First-principles data

[MACE-MPA-0+D3(BJ) (machine-learned potential)] monoclinic Bi3SbSe2Te4 [Pm]: formation energy from the elements = -0.3 eV atom⁻¹
[PET-OMat-S (machine-learned potential)] B2NP [P3m1], neutral N-on-P antisite, 36-atom cell, from the pure elements: formation energy E_f = -1.8 eV
[DFT-LDA] monoclinic Ge5Si7 [Cm], Al at the Si position (site 2 of 7), 14.3% Al: calculated HOMO-LUMO gap = 0.000 eV
[PET-OMat-S (machine-learned potential)] orthorhombic PtNiGeSi [Pmn21]: volume per atom = 15 Å3/atom
[PBE+D3(BJ)] CdZnSSe [R3m]: volume per atom = 24 Å3/atom
[DFT-LDA] orthorhombic ordered W0.5Mo0.5 [Cmmm], (010)-oriented surface, 4.4 Å film (remark: doubtful: it includes the strain energy of another functional's geometry): surface energy per unit area = 3.3 J/m^2
[GGA-PBEsol] Sc4Y3N7 [C2/m], neutral F interstitial, 42-atom cell, from the pure elements: formation energy E_f = -0.5 eV
[LAK] In6Te3SeS2, free-standing 2D crystal (remark: doubtful: it includes the strain energy of another functional's geometry): mixing enthalpy ΔH_mix with respect to In2TeSe and In2TeS in the same 2D structure = -1.415 meV atom⁻¹
[MACE-MPA-0 (machine-learned potential)] B2 CoAl [Pm-3m], (110)-oriented surface, 8.1 Å film: surface energy per unit area = 2.1 J/m^2
[DFT-LDA] α-Ga2O3 [R-3c], (0001) surface, 11.2 Å film: IP = 7.2 eV
[GGA-PBE] rhombohedral ScAlO3 [R3c], (11-20)-oriented surface, 10.2 Å film: conduction band minimum below the vacuum level = 2.8 eV
[DFT-LDA] trigonal In3P2As [P3m1], (11-20)-oriented surface, 10.5 Å film (remark: doubtful: it includes the strain energy of another functional's geometry): surface energy per unit area = 0.7 J/m^2